| Formula | Space group | Case | Theory | Remark | Result |
|---|---|---|---|---|---|
| Se2W | - | molybdenum substitutional on tungsten in a sheet, 1 in every 12 substituted | GLLB-SC | - | computed maximum gap around the Fermi energy 2.202 eV; computed electronic gap between occupied and empty levels 2.202 eV |
| Sn2GeSi | R3m | (11-20) surface, 4.3 Å film, hydrogen-capped | optB86b-vdW | doubtful: it includes the strain energy of another functional's geometry | surface energy referenced to the bulk and molecular H2 0.502 J m⁻² |